{"formula": "α-cristobalite SiO2(101) with 4.9 single silanols per nm²", "case": "reaction O-Co(C5H5)* + NH3 → O-Co(NH2)* + CpH (co-reactant's ligand exchange; following O-H* + CoCp2 → O-Co(C5H5)* + CpH; the grafted Co is bonded to one O and one OH of the surface), 1.63 nm² cell", "xc": "r2SCAN+rVV10", "remark": "the reference surface isn't in its lowest form", "d(Co–N) at the TS (bond formed) [Å]": 1.95, "d(H–O) at the TS (bond formed) [Å]": 1.78, "d(H–C) at the TS (bond formed) [Å]": 1.23, "TS bond length of the N–H bond that is cleaved [Å]": 1.04, "TS bond length of the O–H bond that is cleaved [Å]": 1.62, "TS bond length r(Co–C), shortest of 5 bonds broken in the reaction [Å]": 2.05}